Computed values

When Li2TlGaSe4 in Ama2, #40 is calculated with r²SCAN (remark: doubtful: it includes the strain energy of another functional's geometry), the ΔE relative to the I-4 configuration is 33.25 meV atom⁻¹.
We ran r²SCAN on Ba2HfMoO6 in Fm-3m, #225 (remark: doubtful: a missing or small moment may come from starting with too little spin, or none) and found that its formation energy from the elements is -3.15 eV/atom.
When PuGa in I4/mmm (+2.25% uniaxial strain along [110], other dimensions held) is calculated with LDA (remark: doubtful: it relaxed to a cell whose proportions differ from the given one's by over 8%), the average DOS within approximately ±0.2 eV of the Fermi level is 1.985 states/eV per atom, the spin polarisation in the vicinity of the Fermi level is 61.85 %, the largest on-site spin moment is 4.660 μ_B, the strain energy per atom is 3.573 meV atom⁻¹ and the longitudinal stress in uniaxial tension (+) or compression (−) is 2.510 GPa.
When C6H4N2Se in P2_1/c, #14 is calculated with rev-vdW-DF2 (remark: doubtful), the electron band mass is 2.72 mₑ.
When ordered In0.8Al0.2Sb0.8As0.2 in I-4m2, #119 is calculated with MACE-MPA-0 (machine-learned potential), the modulus of rigidity (Hill average) is 19.20 GPa, the modulus of elasticity (Hill average) is 50.39 GPa, the elastic modulus C11 is 76.94 GPa, the elastic modulus C12 is 21.05 GPa, the elastic modulus C13 is 37.02 GPa and the elastic modulus C33 is 58.99 GPa.
When Li2RaGeSe4 in I-42m, #121 ([100] axis strained uniaxially by -1.6%) is calculated with PET-MAD-S 1.6 (machine-learned potential), the cell volume per atom is 27.3 Å³ per atom.
We ran LDA on InCuAl2O4 in P-6m2 (on the lattice of InCuGa2O4) and found that its calculated E_gap is 0.00 eV.
We ran PBEsol on Ba2Sr2Zn in I4/mmm, #139 and found that its cell volume per atom is 44.8 Å³ per atom.